DFT (r2SCAN) gives Br4CaRa in C2/m, No. 12 an average volume per atom of 35.6 A^3/atom.
SevenNet-0 (machine-learned potential) gives O6Pb2Ti in P-31m, No. 162 an average volume per atom of 12.6 A^3/atom.
DFT (r2SCAN) gives BrClP2Sr4 in P2/m, No. 10 an average volume per atom of 31.1 A^3/atom.
DFT-PBEsol gives Br4Cl2InLi2Rb in P-1, No. 2 an average volume per atom of 30.3 A^3/atom.